Calculated properties

DFT-r2SCAN predicts that Cs2PtI6 (space group Fm-3m) has an ε∞ (r2SCAN) of 5.23.